First-principles data

overall deposition reaction ScI3(g) + 5/2 SiH2Cl2(g) → ScSi(s) + 3/2 SiI2(g) + 5 HCl(g) / ωB97M(2) with measured sublimation enthalpies and rev-vdW-DF2's formation energy of the solid (remark: the same calculation in ωB97M-V missed its lab check) / change in enthalpy on reaction, ΔH, at 298 K: 6.15 eV